{"formula": "ordered Mg₀.₂₅Cd₀.₅Zn₀.₂₅Se", "sg": "P4̄2m, No. 111", "case": "point defect Mg_Zn[0], 32-atom cell, chemical potentials of the pure elements", "xc": "r2SCAN", "defect formation energy [eV]": -1.31}
{"formula": "CsNa₂H₂F", "sg": "Immm, No. 71", "case": "point defect Va_H[0], 30-atom cell, chemical potentials of the pure elements", "xc": "SevenNet-0 (machine-learned potential)", "remark": "doubtful: it relaxed to a cell whose proportions differ from the given one's by over 8%", "defect formation energy [eV]": 0.30}
{"formula": "LaNi8P2", "sg": "C2/m", "case": "neutral Ni vacancy (next to 9 Ni and 1 P), 33-atom cell, from the pure elements", "xc": "HSE06", "remark": "doubtful: it includes the strain energy of another functional's geometry", "defect formation energy [eV]": 1.25}
{"formula": "InGa2N2As", "sg": "P3m1", "case": "neutral Ga vacancy (next to 4 N), 48-atom cell, from the pure elements", "xc": "r2SCAN", "remark": "doubtful", "defect formation energy [eV]": 3.63}